First-principles data

Crystal & Space group & Theory & Remark & Result \\
\hline
L21 Co2ZrSi & - & r²SCAN & - & formation energy of the most stable exchange antisite pair 3.01 eV \\
HgGeSe & Imm2 & r2SCAN+rVV10 & - & cell volume per atom 27.0 Å^3/atom \\
MnPd3Te8 & C2/m & r2SCAN+rVV10 & - & mass density 7.74 g/cm³; E_hull (compound itself excluded from the hull) 18 meV atom⁻¹; cohesive energy Ec 3.42 eV/atom; electronic density of states at the Fermi level N(EF) 0.48 per eV per atom \\
HfTa3Si2 & Fmm2 & r²SCAN & −0.91 eV on another face & r²SCAN adsorption energy of H -1.28 eV \\